Formula; Symmetry; Case; Method; Remark; Result
Pt2Co2Ga3Al3; Pm; -; DFT-PBE; -; electronic density of states near the Fermi level (within about 0.4 eV) 0.492 states/eV per atom
ordered In0.5Ga0.5Se; R3m, no. 160; -; PBE+D3; -; computed min. direct gap 0.328 eV
Al2InGaO6; R3; -; SevenNet-l3i5 (machine-learned potential); -; cell volume per atom 10.0 Å^3/atom
WSnNb2S4Se4; Pmm2, no. 25; -; PBE+D3(BJ); -; cell volume per atom 20.5 Å^3/atom
PtIr; Pmmn, no. 59; Cu substituting for Pt, 1 in every 16 substituted; DFT-PBEsol; -; electronic density of states near the Fermi level (within about 0.4 eV) 1.133 states/eV per atom
HfSiO4; I41/amd, no. 141; (110)-oriented surface, 7.0-Å-thick slab; DFT-PBEsol; -; valence band maximum below the vacuum level 7.87 eV
ZrW3GeSi4; Cm, no. 8; -; DFT (r2SCAN); -; cell volume per atom 15.0 Å^3/atom
HgAg2SiTe4; I-42m, no. 121; (100)-oriented surface, 12.6-Å-thick slab; rev-vdW-DF2; doubtful: it includes the strain energy of another functional's geometry; surface energy σ 0.44 J/m^2
CoMnHf2; P4/mmm, no. 123; (110)-oriented surface, 4.4-Å-thick slab; LDA (VWN); doubtful: it includes the strain energy of another functional's geometry; surface energy σ 2.34 J/m^2
ordered W0.5Mo0.5SeTe; Pm, no. 6; -; PBE+D3(BJ); -; "unit cell dimension a 5.849 Å; unit-cell edge length b 3.384 Å; cell parameter along the c axis 6.955 Å; crystal density 8.627 g/cm3; nearest-neighbor distance averaged over all atoms 2.591 Å; interaxial angle β in the conventional cell 104.3 °"
Os2MgLiO6; R32, no. 155; -; AM05; -; cell volume per atom 10.1 Å^3/atom
Hf2MgO5; Cmcm, no. 63; (010)-oriented surface, 10.4-Å-thick slab; PW91; -; E_vac − E_CBM 3.65 eV